First-principles data

Calculations on Y3LuGaB3 (Cm, #8) with MACE-MPA-0 (machine-learned potential) (remark: doubtful: the cell and its end members may not have kept one structure) yield an energy of mixing from Y3LuB4 and Y3LuGa4 in the Cm structure of 204.4 meV/atom.